Within GGA-PBE, LaScGe2Si2 in P2 is found to have an average distance from La to its 12 nearest neighbors of 3.187 angstrom and an average distance from Sc to its 12 nearest neighbors of 3.173 angstrom.